Simulation summary

amorphous InGaZnO4 (cooled at 270 K/ps), O atom (bonded to 2 In and 1 Ga; 1.64 Å from the defect) at interstitial H (charge -1; as a hydroxyl; nearest metals Ga at 2.5 Å, Ga at 2.6 Å, Zn at 2.6 Å, In at 2.7 Å and Ga at 2.8 Å)
functional: r²SCAN
remark: not checked against measurements; a learned potential made the glass; it may ionize in a larger cell; metals trap two of the electrons, and in HSE06 such forms are almost never as stable as charge +1; includes a lasting rearrangement of the glass; without the cell's charged background, about 0.2 eV higher per unit of positive charge; with the core hole its sign may differ
O 1s binding energy shift without final-state effects, relative to the O average in the defect-free film: 0.23 eV
initial-state ΔBE(O 1s) vs. the same atom without the defect: 0.30 eV